Computed values

Task: estimate the r2SCAN result for an isolated sheet of Hf3S4Se2.
Answer: IP 6.2 eV

Q: What does LDA give for the ordered Sn0.5Ge0.5O2(010) surface (#65) (16.4-Å-thick slab)?
A: The IP is 7.6 eV.

Task: estimate the PBE+D3 result for the ZnSn2O5(001) surface (#63) (15.6-Å-thick slab).
Answer: IP 6.5 eV

Q: What does PBE give for the BeMgO2(11-20) surface (#156) (4.5-Å-thick slab)?
A: The IP is 5.5 eV.

Task: estimate the PBE+D3(BJ) result for a sheet of HfSn2Se6 (C2/m) (2 layers).
Answer: IP 5.8 eV

In experiments on AlN (P63mc), the ionisation energy is 9.5 eV (air-exposed epitaxial film, unchanged after sputter and anneal, synchrotron ARUPS).
Task: estimate the PBEsol result for the w-aluminium nitride(10-10) surface (10.8-Å-thick slab).
Answer: IP 5.7 eV

Q: What does WC give for an isolated sheet of SnPtSe4 (#10) (number of layers: 1)?
A: The IP is 5.4 eV.

In the lab, ZnSe (F-43m) shows an ionisation energy of 6.82 eV (vacuum-cleaved surface).
Task: estimate the PBE+D3 result for an isolated sheet of zinc monoselenide (#129) (2 layers thick).
Answer: IP 5.8 eV

Task: estimate the r²SCAN+D3(BJ) result for the Ga4P2AsSb(11-20) surface (#160) (10.2-Å-thick slab).
Answer: IP 5.1 eV

Task: estimate the vdW-DF2 result for an isolated sheet of 2H-tungsten(IV) telluride (4 layers thick).
Answer: IP 4.9 eV

Task: estimate the revPBE result for the (010) surface of TiGeO4 (Cmmm) (16.3 Å film).
Answer: IP 7.5 eV

Task: estimate the PBE result for the lutetium scandium oxide(11-20) surface (#156) (5.1-Å-thick slab).
Answer: IP 4.0 eV

Q: What does r2SCAN give for the Mg5ZnO6(010) surface (#65) (12.7-Å-thick slab)?
A: The IP is 4.5 eV.

When HgSe (F-43m) is measured, the ionisation energy is 5.8 eV (photoelectric threshold).
Task: estimate the PBE+D3(BJ) result for the (110) surface of zinc-blende HgSe (F-43m) (6.6 Å film).
Answer: IP 5.3 eV

Q: What does PBE+D3(BJ) give for the CsKS(110) surface (#216) (10.9-Å-thick slab)?
A: The IP is 3.2 eV.

Task: estimate the PBEsol result for the β-trisilicon tetranitride(0001) surface (7.3-Å-thick slab).
Answer: IP 5.8 eV

Q: What does HSE06@PBE give for the BaCa2Sb2(11-20) surface (#164) (7.6-Å-thick slab)?
A: The IP is 4.1 eV.

Task: estimate the HSE06 result for an isolated sheet of WCrO6 (#85) (2 layers thick) (remark: doubtful).
Answer: IP 9.4 eV

Task: estimate the HSE06@PBE result for the caesium hexafluorobismuthate(11-20) surface (#148) (12.0-Å-thick slab).
Answer: IP 11.4 eV

Q: What does HSE06@PBE give for the zincblende aluminum monophosphide(110) surface (11.7-Å-thick slab)?
A: The IP is 6.2 eV.

Q: What does HSE06@PBE give for a sheet of CdHgBr4?
A: The IP is 7.9 eV.

Task: estimate the vdW-DF-cx result for an isolated sheet of AuScSSe (#156) (number of layers: 1) (remark: doubtful).
Answer: IP 5.1 eV

Q: What does PBE give for the (010) surface of TiSiO4 (Cmmm) (9.5 Å film)?
A: The IP is 7.4 eV.

Task: estimate the PBE result for the In2PBi(11-20) surface (#160) (4.4-Å-thick slab).
Answer: IP 4.7 eV